DFT (r2SCAN) run on ordered MgSn0.5Ge0.5P2 in I-4 finished: V/N = 23.5 A^3/atom
DFT (r2SCAN) run on CaICl (calcium chloride iodide) in P213 finished: V/N = 31.9 A^3/atom